Computed values

At the r2SCAN+rVV10 level, one Ne atom in a-Al3O3N (at one cell's lowest site, centred 2.18 Å from the nearest atom of the undisturbed glass, closest contact Ne to Al 2.27 Å, at rest) (remark: a learned potential made the glass) shows a highest harmonic frequency of the guest (host atoms fixed) of 280 cm-1, a 2nd highest guest harmonic frequency in the frozen-host approximation of 220 cm-1 and a 3rd highest harmonic frequency of the guest (host atoms fixed) of 140 cm-1.
At the LAK on r2SCAN geometries level, an O atom (bonded to 3 In; 3.56 Å from the defect) at interstitial H (charge -1; as H on metal; nearest metals Zn at 1.9 Å, Ga at 2.0 Å, In at 2.1 Å, In at 3.1 Å and In at 3.1 Å) in non-crystalline In–Ga–Zn oxide with [In]:[Ga]:[Zn] = 10:1:1 (remark: such values missed their lab check; a learned potential made the glass; usually not the lowest form at this charge) shows a ¹⁷O quadrupolar coupling constant C_Q of 4.94 MHz.
At the PBEsol (partly with r2SCAN force constants) + T-matrix and Boltzmann transport level, F in an interstitial position in corundum (aluminum(III) oxide) (charge +1, no free-carrier scattering, averaged over directions) (remark: the same calculation in r2SCAN missed its lab check on dopants that give free carriers; the defect's scattering is probably a little low; may not be converged in the phonon mesh) shows a lattice thermal conductivity (LTC) with 1 × 10^17 defects/cm^3 at room temperature of 36.4 W m-1 K-1, a phonon thermal conductivity at room temperature and a defect density of 1 × 10¹⁸ cm⁻³ of 36.3 W m-1 K-1, a κ_lat(300 K) at a defect concentration of 1×10¹⁹ cm⁻³ of 35.2 W m-1 K-1, a lattice thermal conductivity κ_L (300 K, 1e20 defects/cm³) of 27.8 W m-1 K-1 and a phononic thermal conductivity at room temperature with 1 × 10²¹ defects per cubic centimetre of 13.8 W m-1 K-1.
At the r2SCAN + harmonic transition-state theory level, oxygen vacancy near the Al2O3/Al0.25Ga0.75N(0001) interface (4.7 Å into the amorphous Al2O3 from interface 2, the N face, (000-1), of Al0.25Ga0.75N against Al2O3, total charge +1, reaction: H in the O vacancy → the vacancy + H on a nearby anion) (remark: one path at one site in one model; only H's modes are counted; no tunnelling; not checked against measurements) shows a ratio of forward rate constants for H and D, k_f(H)/k_f(D), at 125 °C of 1.4, a ratio of forward rate constants for H and D, k_f(H)/k_f(D), at 400 °C of 1.4, a H/D KIE for the reverse step at 125 °C of 3.8 and a H/D KIE for the reverse step at 400 °C of 2.3.
According to PBEsol, rutile TiO2 with 1 B for Ti and 1 Ta for Ti in 16 formula units (lowest arrangement found, stress-free, space group P1, the ideal rutile cell's axes a ≤ b, single domain at 0 K and fixed strain) (remark: the same calculation in r2SCAN+rVV10 missed its lab check; the rutile cell can't hold a distortion that may lower it; the cell is polar, so this may be a frozen ferroelectric's response; undoped rutile TiO2 comes out much too soft) has a smallest eigenvalue of the static dielectric tensor of 111, a median eigenvalue of the static permittivity tensor ε_s of 198 and a maximum static dielectric eigenvalue ε_max of 261.
According to HSE06, As substituting for Ga near the interface of HfO2 on GaAs(110) (1.1 Å into the GaAs from interface 2, the lower (110) face of GaAs against HfO2, at a site bonded to 3 As + 1 O) (remark: one site in one model; this method missed its lab check) has an isotropic 75As hyperfine splitting constant of the atom bearing the most spin density, in the +1 charge state of 1162.8 MHz.
At the PBE0-D3(BJ)/SMD//B3LYP-D4 level, the aqueous oxidation of the Si-H bond of Si(CH3)3-H (a cluster model of hydrogen-rich SiC or SiCO) by H2O2 (3 further explicit waters, etchant at 1 mol/L, one-step oxidation) (remark: this method missed its lab check; B3LYP-D4 and ωB97M-V disagree, so the saddle may be misplaced) shows an effective activation Gibbs energy at 25 °C (maximum rise above the lowest preceding minimum, reactants included) of 130.1 kJ/mol and a log₁₀(k_TST/s⁻¹) per bond (25 °C, [etchant] = 1 M) of -10.0.
According to PBEsol + harmonic transition-state theory on rescaled r2SCAN geometries and vibrations, diffusion of interstitial N in Ta2AlC in P6_3/mmc, #194 (in the fastest direction, within the (001) plane, under 1 bar each of NH3 and H2, as if the solution stayed dilute and no compound formed) (remark: not checked against measurements; one saddle of the network is mostly a move of host atoms, with an assumed prefactor; beyond the dilute limit, so only a formal value) has a base-10 logarithm of the permeability in atoms per meter per second at 100 °C of -3.0, a base-10 logarithm of the permeability in atoms per meter per second at 400 °C of 8.9 and a base-10 logarithm of the permeability in atoms per meter per second at 800 °C of 14.5.
According to PBE0-D3(BJ)/SMD//B3LYP-D4, the oxidation of the Si–Ge bond in the SiGe cluster model Si(OH)3-Ge(GeH3)3 by H2O2 in aqueous solution (3 further explicit waters, etchant at 1 mol/L, multistep oxidation) (remark: this method missed its lab check; in ωB97M-V/SMD it lies below a neighboring minimum, so is no barrier from that side) has a Gibbs free energy of the first transition state (Si-O bond formation and H transfer) relative to the separated reactants at 25 °C of 65.2 kJ/mol.
According to harmonic transition-state theory on r2SCAN+rVV10//rev-vdW-DF2, the reaction cyclo[CH2CH2CHCHCH]* → CpH* + H* on Al/Cu-terminated η2-CuAl(001) (axes b < c < a) (remark: the same calculation in rev-vdW-DF2 missed its lab check on barriers) has a base-10 logarithm of the forward reaction rate constant in s⁻¹ at 200 °C of 2.7, a base-10 logarithm of the forward reaction rate constant in s⁻¹ at 300 °C of 4.6, a base-10 logarithm of the forward reaction rate constant in s⁻¹ at 400 °C of 5.9 and a log10(k_rev/s⁻¹) at 300 °C, per site at unit coverages of 4.2.
At the r²SCAN level, a near-interface Ge dangling bond with two Si and one Ge back-bonds at SiO2 on strain-relaxed Si0.5Ge0.5(001) (1.4 Å into the Si0.5Ge0.5 from interface 1, total charge 0, reaction: Ge• + H2O → Ge-OH + H) (remark: one path at one site in one model; the released atom ends up bonded, not free; not checked against measurements) shows an E_FS − E_IS of 0.72 eV.
According to HISS, substitutional carbon (C_O) with additional hydrogen near the a-SiO2/a-InGaZnO4 heterointerface (2.5 Å into the amorphous InGaZnO4 from interface 2) (remark: one site in one model; a metastable level in HSE06; the glass itself may hold the carrier; includes a wider rearrangement of the stack; an unsure charge correction; the same calculation in HSE06 missed its lab check) has a defect level (+3/+2) above E_V of a-InGaZnO4 of 3.24 eV.
At the ωB97M-V//r2SCAN+rVV10 level, the reaction Ge* + 2 BCl3(g) → [2 B in Ge's place, with 2 Cl adsorbed]* + GeCl4(g) at a top Ge atom (originally bonded to 5 O) on bare rutile GeO2(110) (1.43 nm² cell) (remark: not checked against measurements; sensitive to the slab's thickness) shows a calculated reaction energy of the conversion reaction of -3.02 eV.
According to r2SCAN on HSE06 geometries, N on B's site next to a vacancy of B in h-BN in P63/mmc (at the measured lattice, charge -2, spin 1/2, about C1 symmetry, nucleus: N with 3 N at 1.29 to 1.42 Å, part of the defect and with the most spin) has a ¹⁴N nuclear quadrupole coupling constant of -6.04 MHz and an atomic spin population (Voronoi partitioning) of 0.380 electrons.
According to r2SCAN+rVV10, the etch step (*Ge)(*GeH)2GeF + HF(g) → (*GeH)2GeF2 + *GeH (HF breaking the Ge-Ge back bond) on Ge(110):H (1 H per top Ge) (1.36 nm² cell) (remark: so low a frequency is only rough) has a lower limit on the imaginary-mode frequency ν_i at the saddle point of 148 cm-1.
At the DLPNO-CCSD(T)/CBS//B3LYP-D4 plus ωB97M-V/SMD solvation with no outer waters level, the aqueous reaction [Ta(HPO4)(OH)4(H2O)]⁻ + H3PO4 → [Ta(HPO4)(H2PO4)(OH)3]⁻ + 2 H2O (ligand, in any protonation state: phosphate) (remark: not checked against measurements, and ωB97M-V/SMD's mean absolute error on binding constants is 9.3 log units) shows a log K_eq at 25 °C of 9.6.
According to B3LYP-D4/C-PCM, the aqueous cleavage of the Ge-Ge bond of GeH-Ge at a corner of a ten-atom cage cut from germanium and capped with H, as on a (111) face (a cluster model of germanium) by water (3 further explicit waters, in pure water, direct path with no adduct) (remark: this method missed its lab check; rough, as its top isn't a saddle; ωB97M-V's barriers for Ge and SiGe are far above those from measured etch rates) has a Gibbs energy change at 25 °C on going from the structure at the foot of the ωB97M-V barrier to the one at its top of 170.4 kJ/mol.
According to r2SCAN+rVV10, layered h-AlN (constrained flat) with 18.8 cat.% Mg and charge-compensating nitrogen vacancies (6.25% of N sites) (stress-free, one quasi-random Al39Mg9N45 cell) (remark: not checked against measurements) has a unit-cell parameter a of 3.353 Å and a lattice parameter c of 4.167 Å.
At the HSE06 level, a defect pair of a substitutional Nb impurity at the Zr site and a substitutional Sc impurity at the Zr site in m-zirconium(IV) oxide (charge +1, spin 1/2, about C1 symmetry, nucleus: O with 2 Zr at 2.05 Å and 1 Sc at 2.14 Å, 2.7 Å from the atom with the most spin) (remark: a lower, rearranged state exists) shows a p-orbital spin population in the atom's PAW sphere of 0.039 electrons.
According to r2SCAN+rVV10, an MFM capacitor at 0 V (ferroelectric: Pca21 Hf0.5Zr0.5O2 (111), both electrodes: Rh (111)) (6 cation planes thick, ordered alloy, fcc Rh strained to fit the film, abrupt single-domain model, polarization counted from cubic fluorite, with 1/2 O removed and 1/2 N added for each outermost cation at its top interface, polarized toward the top interface, at the interface that the polarization points toward) (remark: not checked against measurements) has a N(film)–Rh(electrode) contacts per unit interface area of 13.3 per nm², a minimum d(N–Rh) across the interface (film N, electrode Rh) of 2.03 Å, a mean separation of film N and electrode Rh atoms in contact across the interface of 2.07 Å, an O(film)–Rh(electrode) contacts per unit interface area of 2.2 per nm², a minimum d(O–Rh) across the interface (film O, electrode Rh) of 2.12 Å and a mean separation of film O and electrode Rh atoms in contact across the interface of 2.12 Å.
According to r²SCAN, wz-AlN:Ga,Y with 16.7% Ga and 16.7% Y as percentages of all cation sites (stress-free, one quasi-random Al32Ga8Y8N48 cell, uniform polarization reversal through the layered hexagonal structure) (remark: the same calculation in r2SCAN+rVV10 missed its lab check; real films switch at far lower fields) has a forward-switching intrinsic E_c, from the steepest gradient of the energy–polarization path of 30.4 MV/cm and an E_c (intrinsic, max. path slope, backward) of 30.4 MV/cm.
At the HSE06 level, a defect pair of a substitutional Sn impurity at the Ga site and a vacancy on the Ga sublattice in hexagonal gallium mononitride (charge 0, spin 1, about Cs symmetry, nucleus: N with 3 Ga at 1.87 to 1.88 Å, 3.51 Å from the atom with the most spin) shows an a_iso(¹⁴N) of 3.46 MHz, a nitrogen-14 anisotropic hyperfine parameter (A∥ − a)/2 of 1.24 MHz, a ¹⁴N nuclear quadrupole coupling constant of -1.96 MHz, an asymmetry parameter η of 0.05, an atomic spin population (Voronoi partitioning) of 0.049 electrons and a s-orbital spin population in the atom's PAW sphere of 0.003 electrons.
According to r2SCAN with semicore states, a Zn atom (bonded to 4 O at 1.87 to 2.12 Å) in amorphous In-Ga-Zn oxide (In:Ga:Zn = 1:4:1) (defect-free, quenched sample 4) (remark: such values missed their lab check; a learned potential made the glass) has a zinc-67 quadrupolar coupling C_Q of 29.2 MHz.
At the PBEsol on rescaled r2SCAN geometries level, an unsupported (101) film with a thickness of 1.26 nm, made of Ru2Al3 in I4/mmm, #139 (21 atomic layers, both faces Al-terminated and cut 0.58 Å above the next Al layer, 300 K, current along [1-1-1]) (remark: not checked against measurements) shows a Sharvin conductance per width G_Sh/W at a Fermi-level offset of -0.2 eV of 4.97 G₀/nm, a Sharvin conductance per width G_Sh/W at a Fermi-level offset of -0.1 eV of 5.86 G₀/nm, a Sharvin conductance per width G_Sh/W at a Fermi-level offset of +0.1 eV of 4.92 G₀/nm and a Sharvin conductance per width G_Sh/W at a Fermi-level offset of +0.2 eV of 4.04 G₀/nm.
At the PBEsol ΔSCF on r2SCAN+rVV10 geometries level, a surface Ta atom (bonded to H and 5 N; 0.6 Å below the adsorbate-free surface's top heavy atom; one of 3 alike) beside reacted SiH3Cl (split into SiH2 (on N and Ta), H (on Ta) and Cl (on Ta)) on clean c-TaN(100) with a distorted structure (coverage 0.65 per nm²) (remark: its lab check passed, but had no case like this; the thin slab distorts; the surface is metastable, as it has a lower form; the slab is probably too thin, so it may be 0.4 eV off; its calibration, in a metal, may not carry over; other products may be lower) shows a Ta 4f7/2 binding energy (referenced to the Fermi level, calibrated to one measured line) of 23.55 eV.
At the HISS level, Ge on Si's site next to Ge on Si's site in β-Si3N4 in P63/m (net spin 1 μB at charge -1 and 0 μB at charge -2, in a metastable form at charge -1) (remark: it has rearranged away from the named sites; one charge is never the lowest (negative U); such values missed their lab check) shows an E_rel (q = -1, from the q = -2 geometry) of 1.31 eV, a Huang–Rhys S of the final charge state -1 after a vertical transition at the geometry of charge state -2 of 56, an effective harmonic phonon energy of the q = -1 potential energy curve in the -1/-2 configuration coordinate diagram of 20 meV, an E_rel (q = -2, from the q = -1 geometry) of 1.66 eV, a Huang–Rhys S of the final charge state -2 after a vertical transition at the geometry of charge state -1 of 57 and an effective harmonic phonon energy of the q = -2 potential energy curve in the -1/-2 configuration coordinate diagram of 26 meV.
At the r²SCAN level, an O atom (bonded to 3 In; to 4 In without the defect; 3.28 Å from the defect) at interstitial H (charge -1; as a hydroxyl; nearest metals Zn at 2.4 Å, In at 2.5 Å, Zn at 2.7 Å, In at 2.8 Å and In at 3.0 Å) in amorphous In-Ga-Zn oxide (In:Ga:Zn = 4:1:1) (remark: such values missed their lab check; a learned potential made the glass; it may ionize in a larger cell; metals trap two of the electrons, and in HSE06 such forms are almost never as stable as charge +1; the sign means little, as η is near 1) shows a ¹⁷O quadrupolar coupling constant C_Q of 3.86 MHz and an electric field gradient asymmetry parameter of 0.98.
According to r2SCAN+rVV10, the isolated Hf adatom on Os(0001) at an A step (square microfacet) has a distance to the closest Os atom at the foot of the step of 2.64 Å, a q_B at the foot of the step of 1.47 e and a Hirshfeld local magnetic moment magnitude at the bottom of the step of 0.00 μ_B.
At the HSE06 on r2SCAN geometries level, an extra Ga atom in amorphous Y2O3 (charge 0, mean over cells' lowest sites) (remark: not checked against measurements; a learned potential made the glass; the glass settled further in some cells) shows an E_sol vs. isolated Ga atom of -0.98 eV.
According to r2SCAN with semicore states, a Ga atom (bonded to 4 O at 1.83 to 1.88 Å) (the 4th highest in coupling of 5 such) in non-crystalline In–Ga–Zn oxide with [In]:[Ga]:[Zn] = 2:3:1 (defect-free, quenched sample 3) (remark: such values missed their lab check; a learned potential made the glass) has a ⁷¹Ga C_Q of 13.0 MHz.
At the r²SCAN level, an In atom (bonded to 5 O and 1 H; to 5 O without the defect; 2.26 Å from the defect) at interstitial H (charge -1; as H on metal; nearest metals Zn at 1.6 Å, In at 2.3 Å, In at 2.6 Å, Zn at 3.7 Å and Ga at 3.7 Å) in non-crystalline In–Ga–Zn oxide with [In]:[Ga]:[Zn] = 3:1:1 (remark: such values missed their lab check, which had only other elements; a learned potential made the glass; usually not the lowest form at this charge; includes a lasting rearrangement of the glass) shows a C_Q (e²qQ/h) of ¹¹⁵In of -304 MHz and an electric field gradient asymmetry parameter of 0.58.
According to r²SCAN, an Ni atom dissolved interstitially in amorphous Nb2O5 (charge 0, mean over cells' lowest sites) (remark: a learned potential made the glass; charge or spin leaves the guest in some cells; an electronic state is unsure) has a Bader charge on the Ni atom of 0.73 e and a total spin moment M_tot of 0.0 μ_B.